crystal  space group  method  result
Ta₃Fe₈Pt  R3m  r2SCAN  electric field gradient Vzz at Pt 0.02 ×10²¹ V/m²
Mg3Au2Al7  R-3m  r2SCAN  electric field gradient Vzz at Au -18.0 ×10²¹ V/m²; gold electric field gradient (EFG) asymmetry parameter 0.00; size of the Au NMR quadrupolar coupling CQ 239 MHz; highest-frequency Au NQR line 119 MHz
Y₄Rh₂IrCu  P4/mmm  r2SCAN  electric field gradient Vzz at Ir -3.16 ×10²¹ V/m²; iridium electric field gradient (EFG) asymmetry parameter 0.00; size of the Ir NMR quadrupolar coupling CQ 62.3 MHz; highest-frequency Ir NQR line 31.1 MHz
Y5Cu2Zn  I4/mcm  r2SCAN  electric field gradient Vzz at Cu -3.33 ×10²¹ V/m²; copper electric field gradient (EFG) asymmetry parameter 0.88; size of the Cu NMR quadrupolar coupling CQ 17.7 MHz; highest-frequency Cu NQR line 9.94 MHz; electric field gradient Vzz at Zn 0.91 ×10²¹ V/m²; zinc electric field gradient (EFG) asymmetry parameter 0.00
BaAu₂Sn₂  I4/mmm  r2SCAN  electric field gradient Vzz at Au -7.82 ×10²¹ V/m²; gold electric field gradient (EFG) asymmetry parameter 0.00
LiHgBr₃  Cmc2₁  r2SCAN+rVV10  electric field gradient Vzz at Li -0.029 ×10²¹ V/m²; size of the Li NMR quadrupolar coupling CQ 0.028 MHz; highest-frequency Li NQR line 0.015 MHz; electric field gradient Vzz at Hg -22.7 ×10²¹ V/m²; mercury electric field gradient (EFG) asymmetry parameter 0.07
Rb₃OsH₇  Fmm2  r2SCAN  electric field gradient Vzz at Os -14.0 ×10²¹ V/m²; osmium electric field gradient (EFG) asymmetry parameter 0.10; size of the Os NMR quadrupolar coupling CQ 291 MHz; highest-frequency Os NQR line 146 MHz
Rb₂OsBr₄F₂  C2/m  r2SCAN+rVV10  electric field gradient Vzz at Os 19.5 ×10²¹ V/m²; osmium electric field gradient (EFG) asymmetry parameter 0.01
La5Pt2Au2  Cmce  r2SCAN  electric field gradient Vzz at Pt 14.9 ×10²¹ V/m²; platinum electric field gradient (EFG) asymmetry parameter 0.14; electric field gradient Vzz at Au 15.7 ×10²¹ V/m²; gold electric field gradient (EFG) asymmetry parameter 0.97; size of the Au NMR quadrupolar coupling CQ 208 MHz; highest-frequency Au NQR line 119 MHz
Zr₃RhPdAuZn₃  P6̄  r2SCAN  electric field gradient Vzz at Au 18.7 ×10²¹ V/m²; gold electric field gradient (EFG) asymmetry parameter 0.00
TiCoPtCu  Pmmm  r2SCAN  electric field gradient Vzz at Pt 15.7 ×10²¹ V/m²; platinum electric field gradient (EFG) asymmetry parameter 0.30; copper electric field gradient (EFG) asymmetry parameter 0.47
MnFe₂Al₃  Pmmm  r2SCAN  electric field gradient Vzz at Mn 5.56 ×10²¹ V/m²; manganese electric field gradient (EFG) asymmetry parameter 0.10; size of the Mn NMR quadrupolar coupling CQ 44.4 MHz; highest-frequency Mn NQR line 13.3 MHz; electric field gradient Vzz at Fe -2.19 ×10²¹ V/m²; iron electric field gradient (EFG) asymmetry parameter 0.66